Within HSEsol, Li2SrAs2 (C2/m, No. 12) is found to have a magnetic moment per atom of 0.0 μB per atom.

LiRuO3 (R-3, No. 148) was studied in r²SCAN, where its magnetic moment per atom equals 0.0 μB per atom.

CsLiSe (P4/nmm, No. 129) was studied in HSEsol, where its magnetic moment per atom equals 0.0 μB per atom.

Within r²SCAN, molybdenum(III) fluoride (Pnma, No. 62) is found to have a magnetic moment per atom of 0.0 μB per atom.

Rb2Zn3O4 (C2/c, No. 15) was studied in HSE06, where its magnetic moment per atom equals 0.0 μB per atom.

Within PBE, Ti2Ni4Al3 (R-3m, No. 166) is found to have a magnetic moment per atom of 0.0 μB per atom.

Al2SeS2 (C2/c, No. 15) was studied in HSE06, where its magnetic moment per atom equals 0.0 μB per atom.

Within PBE, TiNb2 (P4/mmm, No. 123) is found to have a magnetic moment per atom of 0.0 μB per atom.

Tl4Hg3O4 (P2/m, No. 10) was studied in r²SCAN+rVV10, where its magnetic moment per atom equals 0.0 μB per atom.

Within r²SCAN, LiBe2P2N5 (Cmc21) is found to have a magnetic moment per atom of 0.0 μB per atom.

Within r²SCAN, YMgFeCo (Pmma) is found to have a magnetic moment per atom of 0.0 μB per atom.

VCr2P (I-4, No. 82) was studied in PBE, where its magnetic moment per atom equals 0.0 μB per atom.